Computed values

Crystal, Space group, Method, Result
Fe13Rh3 (212), P4/mmm, DFT-r2SCAN, E_surf 2.61 J/m^2
MgTi5Ga3, P63/mcm, DFT-r2SCAN, calculated VBM–CBM gap 0.00 eV